First-principles data

Task: estimate the r²SCAN result for Ni2RuPtAl4 (R-3m, no. 166).
Answer: electrons per atom (filled shells, Al 3p) 2.2 and band centre from the Fermi level (filled shells, Al 3p) -4.65 eV

Task: estimate the r2SCAN+rVV10 result for C8H10O3 (P21).
Answer: electrons per atom (filled shells, C 2p) 2.7, band centre from the valence band top (filled shells, C 2p) -4.96 eV, electrons per atom (filled shells, H 1s) 0.6, band centre from the valence band top (filled shells, H 1s) -5.54 eV, electrons per atom (filled shells, O 2p) 4.7 and band centre from the valence band top (filled shells, O 2p) -3.81 eV